Calculated properties

Ga5AlPAs5 in Pm, point defect Zn_Ga (site 1 of 5), substitution level 1/10
functional: DFT (PBE)
remark: doubtful
substitution energy: 0.71 eV

FeB-type titanium monosilicide(001) slab in Pnma, film 7.4 angstroms in thickness
functional: DFT (PBE)
work function: 3.79 eV

Ti3ZrCrN5 in Cm
functional: DFT (PBEsol)
spin polarisation near the Fermi level: 5.54 %
largest spin moment on one atom: 1.814 μB
energy of mixing from Ti3Cr2N5 and Ti3Zr2N5 in the C2/m structure: 25.53 meV/atom

Pb3SSe2 in I4/mmm
functional: r2SCAN meta-GGA
lattice constant a: 4.324 Å
lattice constant c: 18.34 Å

hafnium disulphide(110) slab in I-42d, film 7.8 angstroms in thickness
functional: DFT (PBE)
remark: doubtful: the cells may differ in a second way, such as a distortion that only some of them made, so their differences needn't come from the stated change
ionization energy: 6.65 eV

alpha-tin(001) slab in Fd-3m, 10.0 Å thick hydrogen-passivated film
functional: revPBE
ionization energy: 4.74 eV

LiAgTe(110) slab in F-43m, film 6.9 angstroms in thickness
functional: DFT (PBE)
electron affinity: 3.55 eV

β-TaNO in P21/c, F substituting for O, 1 in 8
functional: DFT (PBE)
substitution energy: 0.63 eV